pristine GaSb(110) surface, etch step (*Sb)2(*SbH)GaBr → the surface without it + GaBr(g) (GaBr leaving; once the site has reacted with 1 HBr), 1.58 nm² cell
functional: RPBE//r2SCAN+rVV10
remark: not checked against measurements; it's only for a move to another site; the saddle may be that of another motion
kinetic barrier: 1.44 eV
activation energy of the reverse reaction, measured from the adsorbed products: 0.93 eV
overall energy barrier, desorption included (largest energy rise from any state to any later state): 1.44 eV

glassy GeS₂, reaction S-S + NH3 → S-NH2 + H-S of one molecule with one S-S bond, mean over 3 typical bonds
functional: r2SCAN+rVV10
remark: barely checked against measurements; a learned potential made the glass; probably about 0.2 eV too low, to judge by coupled cluster on molecules; many such bonds gave no path; at some sites it includes the molecule's move from another atom, where it may react more easily
activation barrier ΔE‡ referenced to the molecule's most stable precursor state at the bond: 2.19 eV

Si0.5Ge0.5(100)-(2×1), with one Cl on each dimer atom, etch step (*Ge)(*Si)GeCl2 + H(g) → (*Ge)GeHCl2 + *Si• (H• breaking the Ge-Si back bond, from the Ge side; once the site has reacted with 1 Cl2), at a site with one Ge that starts bonded to Cl at 2.18, Cl at 2.27, Si at 2.44 and Ge at 2.52 Å, whose 2.44 Å bond breaks, 1.22 nm² cell
functional: RPBE//r2SCAN+rVV10
remark: r2SCAN+rVV10 missed its lab check on barriers; a lower path may exist; for an etchant aimed at that atom, though a free one may go elsewhere; includes the strain of a crowded layer; one random arrangement of the alloy; semilocal DFT tends to lower or remove radicals' barriers
activation energy Ea with respect to the adsorbed reactant state: 0.22 eV
transition state energy ETS referenced to the free reactants: 0.29 eV
activation energy of the reverse reaction: 1.56 eV
overall energy barrier (largest rise from any state to a later one): 0.29 eV

α-cristobalite SiO₂(101) surface with 4.9 single silanols/nm², etch step (*NH)2(*O)SiF + HF(g) + H2O(g) → (*NH)2SiF2 + *OH + H2O(g) (HF breaking the Si-O back bond, with H2O as the proton's relay; NH in place of two of the site's O neighbours), 1.63 nm² cell
functional: r2SCAN+rVV10
remark: this method missed its lab check on barriers; a lower path may exist
activation energy Ea with respect to the adsorbed reactant state: 1.86 eV
transition state energy ETS referenced to the free reactants: 0.51 eV
activation energy of the reverse reaction starting from the adsorbed products: 1.39 eV

a-Si₂N₂O slab carrying 1.7 NH₂, 3.4 OH and 3.4 NH per nm² of surface, etch step (*NH)2(*O)Si(OH) + HF(g) → (*NH)2(*O)SiF + H2O(g) (HF replacing OH), at the Si that starts bonded to O at 1.62, O at 1.66, N at 1.70 and N at 1.73 Å, whose 1.62 Å bond breaks, 1.18 nm² cell
functional: HSE06-D3(BJ)//r2SCAN+rVV10
remark: r2SCAN+rVV10 missed its lab check on barriers; its edge-sharing tetrahedra may be unusually reactive; one patch of a glass that a learned potential made; one site of one small amorphous model; the surface is metastable, as it has a lower form
activation energy Ea with respect to the adsorbed reactant state: 1.57 eV

α-AlF₃(011̄2) at its sixfold-coordinated site, ligand transfer F* + Al(C2H5)3 → C2H5* + AlF(C2H5)2, which hands C2H5 to a top Al atom (originally bonded to 6 F), 1.92 nm² cell
functional: HSE06-D3(BJ)//r2SCAN+rVV10
remark: r2SCAN+rVV10 missed its lab check on barriers; a higher saddle may lie on the way; a lower path may exist
energy barrier from the adsorbed state: 1.31 eV
apparent activation barrier relative to the separated reactants: -0.54 eV
activation energy of the reverse reaction, measured from the adsorbed products: 0.72 eV

clean (101̄0) face of InN, reaction N2H4(g) → N2H3* + H* (dissociative adsorption; N2H3 goes to the In atom and H to the N atom) at two bonded surface atoms (bare In and bare N), 1.61 nm² cell
functional: rev-vdW-DF2//r2SCAN+rVV10
remark: r2SCAN+rVV10 missed its lab check on barriers
energy barrier measured from the adsorbed state: 0.70 eV
relative energy of the transition state (zero = separated reactants): -1.05 eV
reverse reaction barrier: 1.50 eV

Ge(001)-(2×1):Cl, reaction Si2H6(g) + Cl* → SiH3* + SiH3Cl(g) (exchange with a surface group; the two bonds swap partners) at a surface Sn atom next to Ge, 2.56 nm² cell
functional: ωB97M-V//r2SCAN+rVV10 with a CCSD(T) cluster correction
remark: not checked against measurements
energy barrier measured from the adsorbed state: 2.28 eV
relative energy of the transition state (zero = separated reactants): 1.86 eV
reverse reaction barrier relative to the adsorbed product state: 2.89 eV
overall activation energy, largest rise from any state to a later one, with desorption included: 2.28 eV